Relaxed structures from a DFT study of Ag on Ta's site at the 1/2⟨111⟩ screw dislocation in Ta (Im-3m)

They can include metastable forms and reference structures, such as a clean host or a free molecule. Learned potentials proposed many of the starting structures, and made any amorphous part.

The defect in the dipole's cell (AgTa404), relaxed in PBEsol with the first 222 atoms held:
405
Lattice="20.1175 -20.9409 1.3583 20.1175 20.9409 -1.3583 0 0 8.5265" pbc="T T T"
Ta 20.804 17.443 -1.094
Ta 27.516 10.471 -0.531
Ta 23.479 8.151 -0.363
Ta 23.48 12.792 -0.355
Ta 19.458 5.823 -0.274
Ta 19.456 10.471 -0.34
Ta 19.476 1.164 -0.065
Ta 19.476 19.778 -0.01
Ta 15.485 -1.178 0.117
Ta 10.098 3.543 0.249
Ta 4.705 -1.177 0.336
Ta 30.211 5.833 0.265
Ta 11.452 -3.509 0.509
Ta 26.17 8.152 0.489
Ta 26.17 12.791 0.496
Ta 11.443 -8.153 0.598
Ta 18.118 8.146 0.607
Ta 22.138 10.472 0.596
Ta 8.746 1.156 0.714
Ta 4.737 3.485 0.741
Ta 22.137 5.828 0.661
Ta 22.138 15.115 0.682
Ta 18.129 3.491 0.756
Ta 7.401 -5.836 0.891
Ta 14.124 1.143 0.868
Ta 18.154 -1.172 1.024
Ta 32.905 5.837 1.008
Ta 18.167 -15.114 1.217
Ta 3.366 -3.504 1.169
Ta 7.351 -1.213 1.179
Ta 18.167 -10.471 1.303
Ta 14.141 -3.52 1.258
Ta 28.863 8.154 1.301
Ta 14.135 -12.79 1.402
Ta 14.135 -8.151 1.41
Ta 3.385 1.16 1.489
Ta 12.771 3.489 1.484
Ta 24.823 5.833 1.543
Ta 24.824 10.471 1.48
Ta 10.094 -10.47 1.628
Ta 10.095 -5.832 1.634
Ta 10.096 -1.192 1.639
Ta 16.785 5.818 1.579
Ta 20.797 8.15 1.568
Ta 20.796 12.794 1.581
Ta 24.825 15.109 1.56
Ta 20.803 3.499 1.711
Ta 20.804 17.443 1.748
Ta 16.803 1.158 1.829
Ta 20.829 -19.777 1.908
Ta 7.421 3.49 1.853
Ta 6.049 -3.521 2.023
Ta 16.822 -17.436 2.087
Ta 20.845 -15.119 2.147
Ta 16.823 -3.507 2.117
Ta 12.84 -1.213 2.105
Ta 31.56 8.154 2.078
Ta 16.825 -12.791 2.253
Ta 16.826 -8.151 2.261
Ta 2.035 -1.172 2.281
Ta 27.516 10.471 2.311
Ta 12.789 -10.47 2.43
Ta 12.789 -5.837 2.379
Ta 6.066 1.143 2.444
Ta 27.517 5.838 2.362
Ta 38.271 1.172 2.46
Ta 23.479 8.151 2.48
Ta 19.456 10.471 2.502
Ta 23.48 12.792 2.488
Ta 11.444 1.152 2.59
Ta 15.453 3.483 2.594
Ta 19.458 5.823 2.568
Ta 8.746 -8.153 2.663
Ta 8.739 -3.509 2.764
Ta 19.476 1.164 2.777
Ta 19.476 19.778 2.833
Ta 19.501 -17.442 2.993
Ta 15.485 -1.178 2.959
Ta 10.098 3.543 3.091
Ta 30.211 5.833 3.107
Ta 15.48 -15.108 3.181
Ta 19.509 -12.793 3.16
Ta 15.482 -5.833 3.197
Ta 4.705 -1.177 3.178
Ta 15.481 -10.47 3.261
Ta 26.17 8.152 3.331
Ta 26.17 12.791 3.339
Ta 11.443 -8.153 3.44
Ta 11.452 -3.509 3.352
Ta 18.118 8.146 3.449
Ta 22.138 10.472 3.438
Ta 22.137 5.828 3.503
Ta 22.138 15.115 3.524
Ta 8.746 1.156 3.556
Ta 4.737 3.485 3.583
Ta 18.129 3.491 3.598
Ta 7.401 -5.836 3.733
Ta 14.124 1.143 3.71
Ta 32.905 5.837 3.85
Ta 22.175 -17.45 3.944
Ta 18.154 -1.172 3.866
Ta 3.366 -3.504 4.011
Ta 7.351 -1.213 4.021
Ta 18.167 -15.114 4.059
Ta 18.167 -10.471 4.145
Ta 14.141 -3.52 4.1
Ta 28.863 8.154 4.143
Ta 14.135 -12.79 4.245
Ta 14.135 -8.151 4.252
Ta 3.385 1.16 4.331
Ta 12.771 3.489 4.326
Ta 24.824 10.471 4.322
Ta 16.785 5.818 4.422
Ta 24.823 5.833 4.386
Ta 20.797 8.15 4.41
Ta 20.796 12.794 4.423
Ta 24.825 15.109 4.402
Ta 10.094 -10.47 4.47
Ta 10.095 -5.832 4.476
Ta 10.096 -1.192 4.481
Ta 20.803 3.499 4.553
Ta 20.804 17.443 4.59
Ta 16.803 1.158 4.671
Ta 7.421 3.49 4.695
Ta 20.829 -19.777 4.751
Ta 16.822 -17.436 4.93
Ta 6.049 -3.521 4.865
Ta 12.84 -1.213 4.947
Ta 31.56 8.154 4.92
Ta 20.845 -15.119 4.989
Ta 16.823 -3.507 4.959
Ta 16.824 -12.791 5.095
Ta 16.826 -8.151 5.103
Ta 2.035 -1.172 5.123
Ta 12.789 -5.837 5.221
Ta 27.517 5.837 5.204
Ta 27.516 10.471 5.153
Ta 12.789 -10.47 5.272
Ta 6.066 1.143 5.286
Ta 38.271 1.172 5.302
Ta 23.479 8.151 5.322
Ta 19.456 10.471 5.344
Ta 23.48 12.792 5.33
Ta 11.444 1.152 5.432
Ta 15.453 3.483 5.436
Ta 19.458 5.823 5.41
Ta 8.746 -8.153 5.505
Ta 8.739 -3.509 5.606
Ta 19.476 1.164 5.619
Ta 19.476 19.778 5.675
Ta 19.501 -17.442 5.835
Ta 15.485 -1.178 5.801
Ta 10.098 3.543 5.934
Ta 30.211 5.833 5.949
Ta 15.48 -15.108 6.023
Ta 19.509 -12.793 6.002
Ta 15.482 -5.833 6.039
Ta 4.705 -1.177 6.02
Ta 15.481 -10.47 6.103
Ta 11.452 -3.509 6.194
Ta 26.17 8.152 6.173
Ta 26.17 12.791 6.181
Ta 11.443 -8.153 6.282
Ta 22.137 5.828 6.345
Ta 18.118 8.146 6.291
Ta 22.138 10.472 6.28
Ta 8.746 1.156 6.398
Ta 4.736 3.485 6.425
Ta 18.129 3.491 6.441
Ta 22.138 15.115 6.365
Ta 7.401 -5.836 6.575
Ta 14.124 1.143 6.553
Ta 18.154 -1.172 6.708
Ta 32.905 5.837 6.692
Ta 22.175 -17.45 6.786
Ta 18.167 -15.114 6.901
Ta 3.366 -3.504 6.854
Ta 14.141 -3.52 6.942
Ta 7.351 -1.213 6.863
Ta 18.167 -10.471 6.987
Ta 28.863 8.154 6.985
Ta 14.135 -12.79 7.087
Ta 14.135 -8.151 7.094
Ta 3.385 1.16 7.173
Ta 12.771 3.489 7.168
Ta 24.823 5.833 7.227
Ta 24.824 10.471 7.163
Ta 24.825 15.109 7.244
Ta 10.094 -10.47 7.313
Ta 10.095 -5.832 7.318
Ta 10.096 -1.192 7.323
Ta 16.785 5.818 7.263
Ta 20.797 8.15 7.252
Ta 20.796 12.794 7.264
Ta 20.803 3.499 7.395
Ta 16.803 1.158 7.513
Ta 7.421 3.49 7.536
Ta 20.829 -19.777 7.593
Ta 6.049 -3.521 7.707
Ta 16.822 -17.436 7.772
Ta 20.845 -15.119 7.831
Ta 16.823 -3.507 7.802
Ta 12.839 -1.213 7.789
Ta 31.56 8.154 7.762
Ta 16.824 -12.791 7.938
Ta 16.826 -8.151 7.946
Ta 2.035 -1.172 7.965
Ta 27.517 5.838 8.046
Ta 12.789 -10.47 8.114
Ta 12.789 -5.837 8.063
Ta 6.066 1.143 8.128
Ta 38.271 1.173 8.144
Ta 8.746 -8.153 8.347
Ta 11.444 1.152 8.274
Ta 15.453 3.483 8.277
Ta 8.739 -3.509 8.448
Ta 19.501 -17.442 8.678
Ta 19.508 -12.793 8.845
Ta 15.48 -15.108 8.865
Ta 15.481 -10.47 8.946
Ta 15.482 -5.833 8.882
Ta 22.175 -17.45 9.629
Ta 11.428 10.476 -0.602
Ta 15.445 8.144 -0.407
Ta 15.442 12.797 -0.39
Ta 23.481 3.508 -0.219
Ta 19.459 15.121 -0.249
Ta 34.256 3.52 -0.124
Ta 6.074 5.814 -0.017
Ta 30.207 1.198 0.272
Ta 10.094 8.145 0.266
Ta 27.525 -3.47 0.409
Ta 36.919 -1.16 0.408
Ta 14.114 5.817 0.529
Ta 14.104 10.47 0.48
Ta 27.512 -8.196 0.556
Ta 26.164 3.522 0.639
Ta 18.119 12.797 0.62
Ta 32.955 1.21 0.723
Ta 31.581 -5.832 0.824
Ta 18.129 17.452 0.796
Ta 22.154 1.172 0.874
Ta 26.182 -1.136 1.038
Ta 22.184 -3.492 1.139
Ta 31.554 -1.174 1.147
Ta 8.749 5.826 1.105
Ta 18.172 -5.827 1.238
Ta 35.566 -3.484 1.154
Ta 22.187 -12.796 1.278
Ta 22.192 -8.141 1.288
Ta 26.194 -10.483 1.43
Ta 26.204 -5.818 1.362
Ta 28.853 3.514 1.391
Ta 12.772 8.144 1.368
Ta 12.766 12.801 1.382
Ta 16.778 10.473 1.515
Ta 30.218 -8.166 1.646
Ta 35.6 1.176 1.561
Ta 16.783 15.125 1.606
Ta 30.211 -3.531 1.655
Ta 24.824 1.178 1.783
Ta 34.238 -5.817 1.924
Ta 20.833 -1.164 1.962
Ta 31.566 3.508 1.978
Ta 24.869 -3.491 2.134
Ta 20.851 -10.469 2.238
Ta 20.849 -5.82 2.171
Ta 28.859 -1.164 2.174
Ta 11.442 5.823 2.25
Ta 11.436 10.463 2.248
Ta 24.862 -12.798 2.294
Ta 24.874 -8.137 2.296
Ta 34.231 -1.148 2.289
Ta 15.445 8.143 2.435
Ta 28.873 -10.465 2.501
Ta 28.874 -5.826 2.515
Ta 15.438 12.801 2.453
Ta 27.469 1.216 2.635
Ta 23.482 3.508 2.623
Ta 19.46 15.12 2.593
Ta 34.256 3.519 2.718
Ta 6.075 5.814 2.826
Ta 32.882 -3.502 2.886
Ta 23.506 -1.161 2.909
Ta 19.504 -3.498 3.029
Ta 23.52 -15.124 3.134
Ta 30.206 1.194 3.114
Ta 10.092 8.146 3.107
Ta 23.526 -10.467 3.226
Ta 19.51 -8.149 3.171
Ta 23.517 -5.816 3.162
Ta 27.54 -3.501 3.241
Ta 36.918 -1.16 3.25
Ta 14.107 10.474 3.321
Ta 27.537 -12.795 3.365
Ta 27.544 -8.136 3.377
Ta 14.115 5.815 3.372
Ta 26.165 3.524 3.482
Ta 18.118 12.797 3.463
Ta 32.957 1.214 3.566
Ta 18.129 17.452 3.638
Ta 31.551 -5.826 3.662
Ta 22.151 1.173 3.717
Ta 26.182 -1.137 3.876
Ta 8.749 5.826 3.947
Ta 22.185 -3.489 3.981
Ta 35.562 -3.485 3.998
Ta 31.554 -1.16 3.995
Ta 22.186 -12.795 4.121
Ta 22.195 -8.143 4.131
Ta 18.17 -5.827 4.081
Ta 26.198 -5.81 4.19
Ta 28.854 3.513 4.232
Ta 12.772 8.145 4.207
Ta 12.761 12.802 4.236
Ta 26.196 -10.475 4.264
Ta 35.602 1.178 4.404
Ta 16.779 10.471 4.356
Ta 16.783 15.126 4.449
Ta 30.205 -8.137 4.487
Ta 30.198 -3.549 4.498
Ta 24.821 1.18 4.62
Ta 34.235 -5.814 4.758
Ta 20.831 -1.165 4.804
Ta 31.568 3.511 4.821
Ta 20.851 -5.821 5.014
Ta 24.855 -3.487 4.983
Ta 28.869 -1.155 5.018
Ta 24.863 -12.798 5.133
Ta 20.851 -10.468 5.079
Ta 24.87 -8.133 5.15
Ta 34.236 -1.148 5.131
Ta 11.442 5.824 5.092
Ta 11.438 10.458 5.082
Ta 28.878 -10.463 5.348
Ta 28.854 -5.828 5.32
Ta 15.444 8.142 5.278
Ta 15.44 12.801 5.295
Ta 19.457 15.121 5.435
Ta 27.467 1.214 5.476
Ta 23.483 3.505 5.467
Ta 34.257 3.521 5.56
Ta 32.873 -3.5 5.732
Ta 6.076 5.815 5.668
Ta 23.507 -1.158 5.751
Ta 19.503 -3.498 5.872
Ta 23.521 -15.122 5.977
Ta 19.509 -8.148 6.015
Ta 23.516 -5.815 5.995
Ta 30.204 1.203 5.956
Ta 10.092 8.143 5.952
Ta 23.528 -10.469 6.068
Ta 27.521 -3.466 6.076
Ta 36.918 -1.16 6.093
Ta 27.535 -12.795 6.205
Ta 27.532 -8.16 6.219
Ta 14.115 5.814 6.213
Ta 14.109 10.471 6.164
Ta 26.165 3.522 6.324
Ta 18.117 12.797 6.305
Ta 32.955 1.214 6.406
Ta 31.544 -5.829 6.492
Ta 18.127 17.451 6.481
Ta 22.151 1.172 6.56
Ta 26.19 -1.147 6.725
Ta 22.183 -3.488 6.825
Ta 35.563 -3.486 6.84
Ta 31.558 -1.154 6.831
Ta 8.749 5.824 6.789
Ta 18.17 -5.827 6.922
Ta 22.187 -12.794 6.963
Ta 22.191 -8.145 6.973
Ta 26.18 -5.812 7.029
Ta 26.204 -10.462 7.114
Ta 28.852 3.514 7.075
Ta 12.773 8.144 7.055
Ta 12.762 12.798 7.071
Ta 35.601 1.177 7.247
Ta 16.78 10.472 7.198
Ta 30.235 -8.196 7.31
Ta 30.221 -3.518 7.325
Ta 16.779 15.124 7.288
Ta 24.82 1.179 7.462
Ta 34.211 -5.816 7.605
Ta 20.83 -1.165 7.647
Ta 31.566 3.51 7.663
Ta 24.87 -3.488 7.823
Ta 20.85 -10.469 7.922
Ta 20.855 -5.821 7.859
Ta 28.868 -1.157 7.864
Ta 11.441 5.824 7.934
Ta 24.862 -12.798 7.973
Ta 24.873 -8.138 7.987
Ta 34.236 -1.148 7.973
Ta 28.875 -10.469 8.188
Ag 28.873 -5.867 8.188
Ta 27.468 1.215 8.319
Ta 32.871 -3.501 8.573
Ta 23.506 -1.161 8.594
Ta 19.506 -3.498 8.713
Ta 23.519 -15.125 8.82
Ta 23.541 -5.816 8.839
Ta 23.523 -10.469 8.91
Ta 19.511 -8.148 8.856
Ta 27.536 -12.8 9.046

The defect in the dipole's cell (AgTa404), relaxed in PBEsol with the first 222 atoms held:
405
Lattice="20.1175 -20.9409 1.3583 20.1175 20.9409 -1.3583 0 0 8.5265" pbc="T T T"
Ta 20.804 17.443 -1.094
Ta 27.516 10.471 -0.531
Ta 15.443 8.143 -0.408
Ta 23.479 8.151 -0.363
Ta 15.443 12.799 -0.393
Ta 23.48 12.792 -0.355
Ta 19.458 5.823 -0.274
Ta 19.456 10.471 -0.34
Ta 23.482 3.508 -0.218
Ta 19.46 15.12 -0.248
Ta 19.476 1.164 -0.065
Ta 19.476 19.778 -0.01
Ta 10.098 3.543 0.249
Ta 4.705 -1.177 0.336
Ta 30.21 1.193 0.26
Ta 30.211 5.833 0.265
Ta 36.921 -1.159 0.41
Ta 11.452 -3.509 0.509
Ta 14.115 5.815 0.529
Ta 26.17 8.152 0.489
Ta 14.104 10.471 0.475
Ta 26.17 12.791 0.496
Ta 26.166 3.521 0.641
Ta 18.118 8.146 0.607
Ta 22.138 10.472 0.596
Ta 18.118 12.797 0.62
Ta 8.746 1.156 0.714
Ta 32.955 1.214 0.72
Ta 22.137 5.828 0.661
Ta 22.138 15.115 0.682
Ta 31.557 -5.825 0.795
Ta 18.129 3.491 0.756
Ta 18.13 17.451 0.797
Ta 7.401 -5.836 0.891
Ta 14.124 1.143 0.868
Ta 22.152 1.173 0.875
Ta 3.366 -3.504 1.169
Ta 35.57 -3.484 1.158
Ta 7.351 -1.213 1.179
Ta 31.56 -1.156 1.185
Ta 28.863 8.154 1.301
Ta 28.854 3.51 1.389
Ta 12.771 8.145 1.365
Ta 12.771 12.797 1.38
Ta 12.771 3.489 1.484
Ta 24.823 5.833 1.543
Ta 16.779 10.472 1.513
Ta 24.824 10.471 1.48
Ta 10.095 -5.832 1.634
Ta 30.208 -3.543 1.65
Ta 10.096 -1.192 1.639
Ta 16.785 5.818 1.579
Ta 20.797 8.15 1.568
Ta 20.796 12.794 1.581
Ta 16.786 15.125 1.607
Ta 24.825 15.109 1.56
Ta 20.803 3.499 1.711
Ta 20.804 17.443 1.748
Ta 16.803 1.158 1.829
Ta 24.821 1.179 1.782
Ta 34.231 -5.815 1.916
Ta 6.049 -3.521 2.023
Ta 31.567 3.509 1.977
Ta 12.84 -1.213 2.105
Ta 28.862 -1.151 2.151
Ta 11.442 5.825 2.249
Ta 2.035 -1.172 2.281
Ta 34.24 -1.143 2.297
Ta 27.516 10.471 2.311
Ta 27.517 5.838 2.362
Ta 15.443 8.143 2.435
Ta 15.443 12.799 2.449
Ta 23.479 8.151 2.48
Ta 19.456 10.471 2.502
Ta 23.48 12.792 2.488
Ta 11.444 1.152 2.59
Ta 27.466 1.213 2.636
Ta 15.453 3.483 2.594
Ta 23.482 3.508 2.624
Ta 19.458 5.823 2.568
Ta 19.46 15.12 2.594
Ta 8.746 -8.153 2.663
Ta 8.739 -3.509 2.764
Ta 19.476 1.164 2.777
Ta 19.476 19.778 2.833
Ta 32.885 -3.49 2.888
Ta 30.21 1.193 3.102
Ta 10.098 3.543 3.091
Ta 30.211 5.833 3.107
Ta 4.705 -1.177 3.178
Ta 36.921 -1.159 3.252
Ta 26.17 8.152 3.331
Ta 14.104 10.471 3.317
Ta 26.17 12.791 3.339
Ta 11.452 -3.509 3.352
Ta 14.115 5.815 3.371
Ta 18.118 8.146 3.449
Ta 22.138 10.472 3.438
Ta 26.166 3.521 3.483
Ta 22.137 5.828 3.503
Ta 18.118 12.796 3.462
Ta 22.138 15.115 3.524
Ta 31.557 -5.825 3.637
Ta 8.746 1.156 3.556
Ta 32.955 1.214 3.562
Ta 18.129 3.491 3.598
Ta 18.13 17.451 3.639
Ta 7.401 -5.836 3.733
Ta 14.124 1.143 3.71
Ta 22.152 1.173 3.717
Ta 3.366 -3.504 4.011
Ta 35.569 -3.484 4
Ta 7.351 -1.213 4.021
Ta 31.56 -1.156 4.027
Ta 28.863 8.154 4.143
Ta 28.854 3.51 4.232
Ta 12.771 8.145 4.207
Ta 12.771 12.797 4.222
Ta 12.771 3.489 4.326
Ta 24.824 10.471 4.322
Ta 16.785 5.818 4.422
Ta 24.823 5.833 4.386
Ta 20.797 8.15 4.41
Ta 16.779 10.472 4.355
Ta 20.796 12.794 4.423
Ta 16.786 15.125 4.449
Ta 24.825 15.109 4.402
Ta 10.095 -5.832 4.476
Ta 30.208 -3.543 4.492
Ta 10.096 -1.192 4.481
Ta 24.821 1.179 4.624
Ta 20.803 3.499 4.553
Ta 20.804 17.443 4.59
Ta 16.803 1.158 4.671
Ta 34.231 -5.815 4.759
Ta 31.567 3.509 4.819
Ta 6.049 -3.521 4.865
Ta 12.84 -1.213 4.947
Ta 28.862 -1.152 4.993
Ta 2.035 -1.172 5.123
Ta 34.24 -1.143 5.139
Ta 11.441 5.825 5.091
Ta 27.517 5.837 5.204
Ta 27.516 10.471 5.153
Ta 15.443 8.143 5.277
Ta 23.479 8.151 5.322
Ta 19.456 10.471 5.344
Ta 15.443 12.799 5.292
Ta 23.48 12.792 5.33
Ta 11.444 1.152 5.432
Ta 15.453 3.483 5.436
Ta 19.458 5.823 5.41
Ta 19.46 15.12 5.436
Ta 8.746 -8.153 5.505
Ta 27.466 1.213 5.478
Ta 23.482 3.508 5.466
Ta 8.739 -3.509 5.606
Ta 19.476 1.164 5.619
Ta 32.885 -3.489 5.73
Ta 19.476 19.778 5.675
Ta 30.21 1.193 5.944
Ta 10.098 3.543 5.934
Ta 30.211 5.833 5.949
Ta 4.705 -1.177 6.02
Ta 36.921 -1.159 6.094
Ta 11.452 -3.509 6.194
Ta 14.115 5.815 6.213
Ta 26.17 8.152 6.173
Ta 14.104 10.471 6.159
Ta 26.17 12.791 6.181
Ta 26.166 3.521 6.325
Ta 22.137 5.828 6.345
Ta 18.118 8.146 6.291
Ta 22.138 10.472 6.28
Ta 18.118 12.796 6.304
Ta 8.746 1.156 6.398
Ta 32.955 1.214 6.405
Ta 18.129 3.491 6.441
Ta 22.138 15.115 6.365
Ta 31.557 -5.825 6.479
Ta 18.13 17.451 6.481
Ta 7.401 -5.836 6.575
Ta 14.124 1.143 6.553
Ta 22.152 1.173 6.559
Ta 35.569 -3.484 6.842
Ta 3.366 -3.504 6.854
Ta 7.351 -1.213 6.863
Ta 31.56 -1.156 6.869
Ta 12.771 8.145 7.049
Ta 28.863 8.154 6.985
Ta 28.854 3.51 7.073
Ta 12.771 12.797 7.063
Ta 12.771 3.489 7.168
Ta 24.823 5.833 7.227
Ta 16.779 10.472 7.197
Ta 24.824 10.471 7.163
Ta 24.825 15.109 7.244
Ta 10.095 -5.832 7.318
Ta 30.208 -3.543 7.334
Ta 10.096 -1.192 7.323
Ta 16.785 5.818 7.263
Ta 20.797 8.15 7.252
Ta 20.796 12.794 7.264
Ta 16.786 15.125 7.291
Ta 20.803 3.499 7.395
Ta 16.803 1.158 7.513
Ta 24.821 1.179 7.466
Ta 34.231 -5.815 7.6
Ta 6.049 -3.521 7.707
Ta 31.567 3.509 7.661
Ta 12.839 -1.213 7.789
Ta 28.862 -1.152 7.835
Ta 11.442 5.825 7.933
Ta 2.035 -1.172 7.965
Ta 34.24 -1.143 7.981
Ta 27.517 5.838 8.046
Ta 8.746 -8.153 8.347
Ta 11.444 1.152 8.274
Ta 27.466 1.213 8.32
Ta 15.453 3.483 8.277
Ta 8.739 -3.509 8.448
Ta 32.885 -3.489 8.572
Ta 11.43 10.471 -0.602
Ta 34.257 3.521 -0.124
Ta 6.073 5.819 -0.015
Ta 15.485 -1.179 0.117
Ta 10.095 8.146 0.263
Ta 27.536 -3.488 0.415
Ta 27.528 -8.145 0.533
Ta 11.442 -8.153 0.598
Ta 4.735 3.488 0.742
Ta 18.155 -1.171 1.025
Ta 26.182 -1.142 1.03
Ta 32.906 5.838 1.007
Ta 22.174 -3.495 1.144
Ta 8.748 5.825 1.103
Ta 18.163 -15.12 1.212
Ta 18.165 -5.821 1.233
Ta 22.181 -12.786 1.277
Ta 18.178 -10.471 1.3
Ta 22.182 -8.154 1.29
Ta 14.14 -3.52 1.258
Ta 14.139 -12.791 1.402
Ta 26.207 -10.47 1.417
Ta 14.139 -8.15 1.41
Ta 26.19 -5.818 1.37
Ta 3.385 1.159 1.489
Ta 10.094 -10.47 1.63
Ta 30.212 -8.145 1.637
Ta 35.602 1.18 1.563
Ta 20.83 -19.775 1.909
Ta 7.421 3.49 1.854
Ta 20.83 -1.165 1.964
Ta 16.823 -17.435 2.087
Ta 16.824 -3.508 2.117
Ta 24.852 -3.485 2.148
Ta 31.559 8.155 2.078
Ta 20.845 -15.109 2.152
Ta 20.847 -10.471 2.212
Ta 20.848 -5.832 2.179
Ta 11.428 10.471 2.241
Ta 16.833 -12.784 2.257
Ta 24.853 -12.792 2.298
Ta 16.834 -8.158 2.266
Ta 24.853 -8.148 2.312
Ta 12.792 -10.47 2.428
Ta 12.79 -5.838 2.379
Ta 6.065 1.144 2.443
Ta 28.874 -10.471 2.499
Ta 28.863 -5.825 2.492
Ta 38.272 1.173 2.46
Ta 34.257 3.523 2.719
Ta 6.077 5.817 2.827
Ta 23.503 -1.157 2.912
Ta 19.501 -17.439 2.994
Ta 19.503 -3.502 3.03
Ta 15.486 -1.181 2.96
Ta 23.523 -15.131 3.132
Ta 10.094 8.146 3.105
Ta 15.483 -15.107 3.18
Ta 19.503 -12.801 3.155
Ta 23.53 -10.47 3.227
Ta 19.503 -8.142 3.167
Ta 15.484 -5.834 3.197
Ta 23.525 -5.81 3.159
Ta 15.474 -10.471 3.259
Ta 27.535 -3.488 3.257
Ta 27.534 -12.796 3.362
Ta 11.442 -8.154 3.441
Ta 27.533 -8.146 3.376
Ta 4.735 3.489 3.588
Ta 32.905 5.837 3.85
Ta 22.172 -17.449 3.947
Ta 18.155 -1.173 3.866
Ta 26.182 -1.142 3.872
Ta 8.749 5.826 3.946
Ta 22.174 -3.491 3.988
Ta 18.173 -15.103 4.063
Ta 22.206 -12.831 4.102
Ta 18.131 -10.471 4.13
Ta 22.207 -8.108 4.115
Ta 18.174 -5.839 4.084
Ta 14.141 -3.521 4.101
Ta 14.137 -12.791 4.245
Ta 26.193 -5.816 4.213
Ta 26.189 -10.471 4.267
Ta 14.137 -8.149 4.253
Ta 3.385 1.161 4.331
Ta 35.6 1.178 4.406
Ta 10.094 -10.47 4.47
Ta 30.211 -8.145 4.478
Ta 7.421 3.491 4.695
Ta 20.83 -19.776 4.751
Ta 20.83 -1.165 4.807
Ta 16.824 -17.435 4.927
Ta 31.561 8.154 4.92
Ta 20.845 -15.11 4.99
Ta 20.846 -5.832 5.017
Ta 16.825 -3.509 4.957
Ta 24.852 -3.486 4.994
Ta 16.834 -12.785 5.095
Ta 24.855 -12.794 5.134
Ag 20.858 -10.47 5.081
Ta 16.835 -8.156 5.104
Ta 24.854 -8.148 5.149
Ta 11.43 10.471 5.084
Ta 12.789 -5.837 5.221
Ta 12.792 -10.47 5.275
Ta 28.871 -10.47 5.337
Ta 28.864 -5.826 5.335
Ta 6.065 1.145 5.287
Ta 38.271 1.172 5.302
Ta 34.257 3.521 5.56
Ta 6.073 5.816 5.668
Ta 19.503 -17.442 5.835
Ta 15.485 -1.178 5.803
Ta 23.502 -1.158 5.753
Ta 19.504 -3.499 5.872
Ta 10.095 8.146 5.947
Ta 15.48 -15.105 6.021
Ta 23.514 -15.114 5.976
Ta 19.489 -12.826 6.018
Ta 19.489 -8.117 6.032
Ta 15.482 -5.836 6.038
Ta 23.514 -5.828 6.003
Ta 15.494 -10.47 6.099
Ta 23.568 -10.472 6.093
Ta 27.535 -3.49 6.099
Ta 27.533 -12.799 6.202
Ta 27.533 -8.142 6.216
Ta 11.443 -8.152 6.282
Ta 4.737 3.486 6.427
Ta 18.154 -1.172 6.708
Ta 26.181 -1.144 6.715
Ta 32.906 5.837 6.692
Ta 22.175 -17.448 6.788
Ta 22.176 -3.492 6.828
Ta 8.748 5.827 6.789
Ta 18.164 -15.121 6.905
Ta 18.165 -5.821 6.926
Ta 14.141 -3.519 6.942
Ta 22.19 -12.802 6.967
Ta 18.159 -10.472 6.993
Ta 22.192 -8.139 6.98
Ta 14.138 -12.788 7.086
Ta 26.21 -10.47 7.112
Ta 14.137 -8.152 7.094
Ta 26.189 -5.816 7.054
Ta 3.385 1.159 7.173
Ta 35.601 1.177 7.247
Ta 10.097 -10.47 7.312
Ta 30.212 -8.145 7.32
Ta 7.422 3.49 7.538
Ta 20.83 -19.776 7.594
Ta 20.829 -1.165 7.649
Ta 16.823 -17.434 7.773
Ta 20.845 -15.107 7.828
Ta 16.824 -3.509 7.803
Ta 24.853 -3.483 7.833
Ta 31.559 8.153 7.762
Ta 16.835 -12.787 7.933
Ta 16.836 -8.155 7.941
Ta 20.846 -5.834 7.854
Ta 24.854 -12.793 7.972
Ta 20.847 -10.47 7.951
Ta 24.854 -8.148 7.987
Ta 12.79 -10.47 8.115
Ta 12.79 -5.837 8.063
Ta 6.065 1.144 8.128
Ta 38.272 1.171 8.145
Ta 28.872 -10.471 8.183
Ta 28.863 -5.826 8.177
Ta 23.502 -1.157 8.595
Ta 19.504 -17.439 8.678
Ta 19.506 -3.502 8.714
Ta 23.523 -15.129 8.826
Ta 19.514 -12.782 8.846
Ta 15.483 -15.104 8.865
Ta 23.516 -10.47 8.918
Ta 19.514 -8.159 8.86
Ta 15.484 -5.837 8.882
Ta 23.524 -5.812 8.853
Ta 27.529 -12.796 9.046
Ta 15.473 -10.471 8.951
Ta 22.173 -17.444 9.63
